DFT results

Q: What does r²SCAN give for a substitutional iridium impurity at the titanium site (IrTi) in half-Heusler TiPtGe (F$\bar{4}$3m, no. 216) (1 in 8)?
A: The net spin magnetisation per cell is 1.001 Bohr magnetons and the largest atomic spin magnetic moment is 0.462 Bohr magnetons.

Q: What does GGA-PBEsol give for a neutral vacancy on the barium sublattice (VBa) (site 2 of 2) in BaBr$_2$ (P31m, no. 157) (27-atom cell)?
A: The net spin magnetisation per cell is 0.008 Bohr magnetons and the largest atomic spin magnetic moment is 0.001 Bohr magnetons.